Fm-3m BaSe(100) on Pc Ag2ZnSiS4(010) by r2SCAN+rVV10 with HSE06 band edges → valence offset (film less substrate) 0.616 eV, conduction offset (film less substrate) 0.303 eV